{"formula": "Ca2Al3Sn", "sg": "R-3m, rhombohedral", "xc": "r²SCAN", "plasma energy [eV]": 5.00, "rms Fermi velocity ⟨v_F²⟩^(1/2) [×10⁵ m/s]": 7.37, "ρ0 × λ [×10⁻¹⁶ Ω m²]": 15.4, "lowest plasma frequency ωp [eV]": 4.99, "maximum Drude plasma frequency [eV]": 5.04, "resistivity–mean free path product along the best axis [×10⁻¹⁶ Ω m²]": 15.0}
{"formula": "BaAg2Al5", "sg": "Immm, orthorhombic", "xc": "r²SCAN", "plasma energy [eV]": 4.95, "rms Fermi velocity ⟨v_F²⟩^(1/2) [×10⁵ m/s]": 8.20, "ρ0 × λ [×10⁻¹⁶ Ω m²]": 17.2, "lowest plasma frequency ωp [eV]": 4.10, "maximum Drude plasma frequency [eV]": 5.97, "resistivity–mean free path product along the best axis [×10⁻¹⁶ Ω m²]": 12.3}
{"formula": "Co2ZnC", "sg": "R3m, rhombohedral", "xc": "r²SCAN", "plasma energy [eV]": 2.94, "rms Fermi velocity ⟨v_F²⟩^(1/2) [×10⁵ m/s]": 2.61, "ρ0 × λ [×10⁻¹⁶ Ω m²]": 16.3, "lowest plasma frequency ωp [eV]": 2.31, "maximum Drude plasma frequency [eV]": 3.21, "resistivity–mean free path product along the best axis [×10⁻¹⁶ Ω m²]": 13.0}
{"formula": "Ba2In4Ga3Sn", "sg": "P-4m2", "xc": "r²SCAN", "plasma energy [eV]": 4.75, "rms Fermi velocity ⟨v_F²⟩^(1/2) [×10⁵ m/s]": 9.77, "ρ0 × λ [×10⁻¹⁶ Ω m²]": 22.4, "lowest plasma frequency ωp [eV]": 2.13, "maximum Drude plasma frequency [eV]": 5.62, "resistivity–mean free path product along the best axis [×10⁻¹⁶ Ω m²]": 16.3}
{"formula": "Y3Cu4Si2", "sg": "P-62m, hexagonal", "xc": "r²SCAN", "plasma energy [eV]": 3.79, "rms Fermi velocity ⟨v_F²⟩^(1/2) [×10⁵ m/s]": 4.59, "ρ0 × λ [×10⁻¹⁶ Ω m²]": 16.4, "lowest plasma frequency ωp [eV]": 3.42, "maximum Drude plasma frequency [eV]": 4.44, "resistivity–mean free path product along the best axis [×10⁻¹⁶ Ω m²]": 11.2}
{"formula": "ZrMn6GaGe5", "sg": "P-6m2, hexagonal", "xc": "r²SCAN", "plasma energy [eV]": 1.99, "rms Fermi velocity ⟨v_F²⟩^(1/2) [×10⁵ m/s]": 3.01, "ρ0 × λ [×10⁻¹⁶ Ω m²]": 38.7, "lowest plasma frequency ωp [eV]": 1.50, "maximum Drude plasma frequency [eV]": 2.19, "resistivity–mean free path product along the best axis [×10⁻¹⁶ Ω m²]": 32.5}
{"formula": "Sr2Pd6GaSi", "sg": "C2/m, monoclinic", "xc": "r²SCAN", "plasma energy [eV]": 3.40, "rms Fermi velocity ⟨v_F²⟩^(1/2) [×10⁵ m/s]": 5.32, "ρ0 × λ [×10⁻¹⁶ Ω m²]": 24.9, "lowest plasma frequency ωp [eV]": 3.11, "maximum Drude plasma frequency [eV]": 3.85, "resistivity–mean free path product along the best axis [×10⁻¹⁶ Ω m²]": 19.9}
{"formula": "Ba2Ag5Al5", "sg": "Pmmm", "xc": "r²SCAN", "plasma energy [eV]": 4.39, "rms Fermi velocity ⟨v_F²⟩^(1/2) [×10⁵ m/s]": 6.23, "ρ0 × λ [×10⁻¹⁶ Ω m²]": 17.2, "lowest plasma frequency ωp [eV]": 3.41, "maximum Drude plasma frequency [eV]": 4.85, "resistivity–mean free path product along the best axis [×10⁻¹⁶ Ω m²]": 14.2}
{"formula": "TiIr5", "sg": "Cmmm, orthorhombic", "xc": "r²SCAN", "plasma energy [eV]": 5.54, "rms Fermi velocity ⟨v_F²⟩^(1/2) [×10⁵ m/s]": 4.63, "ρ0 × λ [×10⁻¹⁶ Ω m²]": 8.21, "lowest plasma frequency ωp [eV]": 4.04, "maximum Drude plasma frequency [eV]": 6.33, "resistivity–mean free path product along the best axis [×10⁻¹⁶ Ω m²]": 6.69}
{"formula": "TiPd2", "sg": "Immm, orthorhombic", "xc": "r²SCAN", "plasma energy [eV]": 4.34, "rms Fermi velocity ⟨v_F²⟩^(1/2) [×10⁵ m/s]": 5.01, "ρ0 × λ [×10⁻¹⁶ Ω m²]": 14.0, "lowest plasma frequency ωp [eV]": 3.76, "maximum Drude plasma frequency [eV]": 5.19, "resistivity–mean free path product along the best axis [×10⁻¹⁶ Ω m²]": 9.54}
{"formula": "Zr2InB2", "sg": "Cmmm, orthorhombic", "xc": "r²SCAN", "plasma energy [eV]": 4.21, "rms Fermi velocity ⟨v_F²⟩^(1/2) [×10⁵ m/s]": 5.52, "ρ0 × λ [×10⁻¹⁶ Ω m²]": 16.9, "lowest plasma frequency ωp [eV]": 3.79, "maximum Drude plasma frequency [eV]": 4.67, "resistivity–mean free path product along the best axis [×10⁻¹⁶ Ω m²]": 14.3}
{"formula": "MnCo5Zn6", "sg": "Immm", "xc": "r²SCAN", "plasma energy [eV]": 3.55, "rms Fermi velocity ⟨v_F²⟩^(1/2) [×10⁵ m/s]": 3.79, "ρ0 × λ [×10⁻¹⁶ Ω m²]": 15.9, "lowest plasma frequency ωp [eV]": 2.39, "maximum Drude plasma frequency [eV]": 4.19, "resistivity–mean free path product along the best axis [×10⁻¹⁶ Ω m²]": 12.5}
{"formula": "LaPdAgGe2", "sg": "I-4m2, tetragonal", "xc": "r²SCAN", "plasma energy [eV]": 5.24, "rms Fermi velocity ⟨v_F²⟩^(1/2) [×10⁵ m/s]": 7.65, "ρ0 × λ [×10⁻¹⁶ Ω m²]": 14.0, "lowest plasma frequency ωp [eV]": 4.62, "maximum Drude plasma frequency [eV]": 6.30, "resistivity–mean free path product along the best axis [×10⁻¹⁶ Ω m²]": 9.73}
{"formula": "ScZrFe2Ge2C", "sg": "Cm, monoclinic", "xc": "r²SCAN", "plasma energy [eV]": 2.30, "rms Fermi velocity ⟨v_F²⟩^(1/2) [×10⁵ m/s]": 2.98, "ρ0 × λ [×10⁻¹⁶ Ω m²]": 29.3, "lowest plasma frequency ωp [eV]": 2.06, "maximum Drude plasma frequency [eV]": 2.47, "resistivity–mean free path product along the best axis [×10⁻¹⁶ Ω m²]": 25.8}
{"formula": "Co6NiP4", "sg": "P-6m2, hexagonal", "xc": "r²SCAN", "plasma energy [eV]": 1.94, "rms Fermi velocity ⟨v_F²⟩^(1/2) [×10⁵ m/s]": 1.98, "ρ0 × λ [×10⁻¹⁶ Ω m²]": 29.1, "lowest plasma frequency ωp [eV]": 1.79, "maximum Drude plasma frequency [eV]": 2.20, "resistivity–mean free path product along the best axis [×10⁻¹⁶ Ω m²]": 22.5}
{"formula": "Y2ReB6", "sg": "Pbam, orthorhombic", "xc": "r²SCAN", "plasma energy [eV]": 2.33, "rms Fermi velocity ⟨v_F²⟩^(1/2) [×10⁵ m/s]": 3.54, "ρ0 × λ [×10⁻¹⁶ Ω m²]": 34.6, "lowest plasma frequency ωp [eV]": 1.25, "maximum Drude plasma frequency [eV]": 3.39, "resistivity–mean free path product along the best axis [×10⁻¹⁶ Ω m²]": 16.5}